{"compound": "VSn3Se8", "space_group": "P-3m1", "method": "rev-vdW-DF2", "a [Å]": 3.788, "c-axis lattice parameter [Å]": 23.84, "theoretical density [g/cc]": 5.825, "average nearest-neighbor distance [Å]": 2.687}
{"compound": "LaLuSc2Se6", "space_group": "P3m1", "system": "-1.5% uniaxial deformation along [1-100]", "method": "PBEsol", "a [Å]": 4.371, "c-axis lattice parameter [Å]": 14.67, "theoretical density [g/cc]": 5.901, "average nearest-neighbor distance [Å]": 2.748, "shortest La–neighbor distance in the first coordination shell [Å]": 2.850, "longest La bond length in the first coordination shell [Å]": 3.358}